{"compound": "amorphous HfO2 with 6.7×10¹⁴ OH/cm²", "system": "tetrakis(ethylmethylamido)hafnium adsorbed on a full inhibitor layer of acetylacetone (enol) (bound by Hacac + OH* → C5H7O2* + H2O; 3.3 per nm²), less one molecule per cell,, 1.19 nm² cell", "method": "transition-state theory on optB88-vdW//r2SCAN+rVV10", "remark": "not checked against measurements; crowded by its periodic images; one patch of a glass that a learned potential made; with estimated vibrations", "Arrhenius activation energy Ea,des for desorption of the intact molecule, T = 250 °C [eV]": 1.22, "log10 of the molecular desorption rate constant in s⁻¹ at 150 °C": 5.9, "log10 of the molecular desorption rate constant in s⁻¹ at 250 °C": 8.7, "log10 of the molecular desorption rate constant in s⁻¹ at 350 °C": 10.6}